Simulation summary

At the r2SCAN+rVV10 level, rhombohedral Cr3SbSe6 [R-3] shows a volume of 23.2 Å3/atom.
According to r²SCAN, orthorhombic ScZr2TcGe2 [Immm] has a volume of 18.2 Å3/atom.